DFT results

LaYSeS (R3m) | PET-OMat-S (machine-learned potential) | average volume per atom: 24.6 Å3/atom
HfGeO₄ (hafnium germanate) (P2₁2₁2), neutral Oᵢ, 24-atom supercell, referenced to the pure elements | MACE-MPA-0+D3(BJ) (machine-learned potential) | ΔE_f: 2.24 eV
Hf₃Ru₂Ni (P4/mmm) | r2SCAN | electronic density of states near the Fermi level (within about 0.2 eV): 0.645 states/eV per atom
Nb₃Ni₅Sb₅ (C2), Mn(Nb) (site 1 of 2), 1 out of 6 | LDA (remark: doubtful: the moment doesn't fit the electron count, so bands are partly filled on this k-mesh) | total magnetic moment per cell: 2.11 μ_B | maximum local spin moment: 3.028 μ_B
SrTl, film with its surfaces parallel to the (110) planes, ca. 8 Å thick, outermost strontium exchanged for barium | PBEsol (remark: doubtful) | electronic density of states near the Fermi level (within about 0.2 eV): 0.545 states/eV per atom
PdP₂S₆ (C2), atomically thin sheet, 1L | rev-vdW-DF2 | E_vac − E_CBM: 5.47 eV
CaZn2Si2 (I4/mmm), Al substituting for Si, 1 in 10 | HSE06 | electronic density of states near the Fermi level (within about 0.4 eV): 0.155 states/eV per atom
Ta₂NbP (Cmcm) | PET-OMAD-S (machine-learned potential) (remark: without LO-TO splitting) | highest optical phonon frequency at Γ: 392 cm^-1
Bi₂Sb₂Te₃ (R3̄m), As(Bi), 1 out of 8 | PET-OMAD-S+D3(BJ) (machine-learned potential) | ΔE_sub: 0.18 eV
Sc₃RhAu₂ (P4/mmm), (110) surface plane, film thickness 9.3 Å | PBEsol | surface energy per unit area: 1.30 J/m2
FrSnBr₃ (Pm3̄m) | DD-r2SCANH | calculated largest energy gap near the Fermi level: 1.604 eV | calculated E_LUMO − E_HOMO: 1.604 eV
PtSe₂ (platinum diselenide) (R3̄m), atomically thin sheet, 1L | vdW-DF | E_vac − E_VBM: 5.93 eV